Calculated properties

Crystal; Space group; Case; Method; Q_Bader(As), q = +1 [e]; Q_Bader(As), q = -1 [e]
GaAl3P4; P-43m, cubic; As_i center, alloy with an ordered atomic arrangement; r²SCAN; -0.20; -1.29